First-principles data

W substituting for one Si atom at a depth of 0.6 Å in Co/Si-terminated CoSi(100) was studied in BEEF-vdW on rescaled rev-vdW-DF2 geometries (remark: the same calculation in rev-vdW-DF2 missed its lab check on pure metals), where its E_seg (vs. equivalent site 4.4 Å deep, negative when this site is preferred) equals -0.38 eV.
Within PBEsol on rescaled r2SCAN geometries (VASP), Sb on Ge's site at the extrinsic stacking fault on (111) in Ge (space group Fd-3m) (charge +1) (remark: not checked against measurements) is found to have an E_seg at the site nearest the fault plane, negative for binding of -0.025 eV and a minimum segregation energy among sites near the fault, negative if attractive of -0.052 eV.
Substitutional In on the Al site at the (111) intrinsic stacking fault in AlSb (space group F-43m) (charge state 0) was studied in r2SCAN (VASP) (remark: not checked against measurements), where its E_seg at the site nearest the fault plane, negative for binding equals -0.018 eV.
Within HSE06 on r2SCAN geometries, substitutional Zr on the Al site at the (111) intrinsic stacking fault in AlAs (space group F-43m) (charge state +1) (remark: not checked against measurements) is found to have a dopant segregation energy at the site closest to the fault plane, taken from the side of the polar fault with the lower dopant energy, negative values meaning segregation is favored of -0.075 eV.
Ge on N's site at the inversion domain boundary of the type IDB* on (10-10) in AlN (space group P63mc) (charge -1) was studied in PBEsol on r2SCAN geometries (remark: not checked against measurements), where its E_seg at the site nearest the fault plane, negative for binding equals 0.012 eV and its minimum segregation energy among sites near the fault, negative if attractive equals -0.012 eV.
Within RPBE on r2SCAN geometries, La_Pt at the (111) CTB in Pt (space group Fm-3m) (remark: not checked against measurements) is found to have an E_seg at the site nearest the fault plane, negative for binding of -0.184 eV and a minimum segregation energy among sites near the fault, negative if attractive of -0.252 eV.
Si solute atom at an Ru lattice site near the I2 SF on (0001) of Ru (space group P6_3/mmc) was studied in PBEsol on r2SCAN geometries (remark: not checked against measurements), where its E_seg at the site nearest the fault plane, negative for binding equals -0.348 eV.
Cd on Ga's site at the coherent twin boundary on (111) in GaAs (space group F-43m) (a rotation twin, charge -1) was studied in PBEsol on rescaled r2SCAN geometries (VASP) (remark: not checked against measurements; uncertain by about 0.005 eV from the potential step across the fault), where its dopant segregation energy at the site closest to the fault plane, taken from the side of the polar fault with the lower dopant energy, negative values meaning segregation is favored equals -0.018 eV.
Within PBEsol on r2SCAN geometries, oxygen on a nitrogen site at an I1-type (0001) stacking fault in GaN (space group P6_3mc) (charge state +1) (remark: not checked against measurements) is found to have a dopant segregation energy at the site closest to the fault plane, taken from the side of the polar fault with the lower dopant energy, negative values meaning segregation is favored of 0.079 eV and a dopant segregation energy at the most favorable site near the fault, taken from the side of the polar fault with the lower dopant energy, negative values meaning segregation is favored of 0.002 eV.
Within BEEF-vdW on rescaled rev-vdW-DF2 geometries, I-substituted NiAl(100) (Al-terminated, one Al → I, site depth 2.9 Å) (remark: the same calculation in rev-vdW-DF2 missed its lab check on pure metals) is found to have an E_seg (vs. equivalent site 5.7 Å deep, negative when this site is preferred) of -0.31 eV.
Within r2SCAN meta-GGA, Sb_Mo at the (112) CTB in Mo (space group Im-3m) (remark: not checked against measurements) is found to have an E_seg at the site nearest the fault plane, negative for binding of -0.283 eV.
As on C's site at the coherent twin boundary on (111) in C (space group Fd-3m) (charge 0, with its carrier, as in a heavily doped crystal) was studied in PBEsol on r2SCAN geometries (remark: not checked against measurements), where its E_seg at the site nearest the fault plane, negative for binding equals -0.153 eV.